DFT results

r²SCAN gives Sc4ZrO4 (I4/m) a formation enthalpy of -2.76 eV atom⁻¹.